Computed values

crystal & symmetry & method & result \\
\hline
tetragonal PtZr$_{2}$Mg & P4mm & DFT-r2SCAN & Zr 4d partial density of states at the Fermi level per eV per Zr atom 0.54; Pt 5d partial density of states at the Fermi level per eV per Pt atom 0.15 \\
NbVCP & P-6m2 & DFT-r2SCAN & Nb 4d partial density of states at the Fermi level per eV per Nb atom 0.43; V 3d partial density of states at the Fermi level per eV per V atom 0.82; C 2p partial density of states at the Fermi level per eV per C atom 0.075; P 3p partial density of states at the Fermi level per eV per P atom 0.096 \\